Computed values

At the HSE06 + spin-orbit coupling level, a-Ti0.50(Si,Ge)0.50/Si0.5Ge0.5 interface model 7 with In_Ge in plane 1 (site 3, first shell of 2 Ge and 2 Si) shows a segregation energy from the bulk of -1.24 eV and a shift of the electron barrier of 0.383 eV. According to the mean of r²SCAN and BEEF-vdW, oxygen adsorbed on a Cu bilayer on Ni(111) at a strain of +1.7% has a O adsorption energy at 1/4 ML of -1.52 eV, a O adsorption energy from 1/4 to 1/2 ML of -0.0918 eV, a O adsorption energy from 1/2 to 1 ML of 1.30 eV, a change in work function at 1/4 ML of 1.08 eV, a upright O vibration at 1/4 ML of 479 cm⁻¹ and an energy of swapping the top two layers under oxygen of 0.00 eV/atom.